Calculated properties

GGA-PBE predicts that CrCuOS in Pm ([010]–[100] shear strain: +1.2%) has a maximum atom-resolved spin moment of 3.000 μ_B.
GGA-PBEsol gives AgP2 in P21/c a shortest Ag nearest-neighbour distance of 2.458 Å and a longest Ag–neighbour distance in the first coordination sphere of 2.786 Å.
SCAN predicts that Ag2CuAl in P3m1 (+1.6% uniaxial strain along [11-20]) has a near-Fermi-level density of states (DOS, window half-width ≈ 0.2 eV) of 0.199 states/eV per atom.
GGA-PBEsol predicts that FeCuOSe in P3m1 (remark: not the ground state; doubtful: it includes the strain energy of another functional's geometry) has a ΔE_f of -0.38 eV/atom.